Calculated properties

Crystal & Case & Functional & Remark & Result \\
\hline
AlN(10-10), with one NH2 on each top Al and one H on each top N, after adsorbing 1.1 HF per nm² & reaction HF(g) → HF(surface, split or whole), 0.93 nm² cell & HSE06//r²SCAN+rVV10 & not checked against measurements & mean energy change of the reaction on going from zero to this coverage -1.67 eV \\
initially bare amorphous HfO$_{2}$ surface at an adsorbed HCl coverage of 10.0 nm⁻² & reaction HCl(g) → HCl(surface, split or whole), in-plane supercell area: 1.20 nm2 & HSE06//r²SCAN+rVV10 & not checked against measurements; a rebuilt layer, which a real surface needn't reach; one patch of a glass that a learned potential made & mean energy change of the reaction on going from zero to this coverage -0.90 eV; interval-averaged reaction energy (coverage from 7.5/nm² to the current coverage) -0.32 eV \\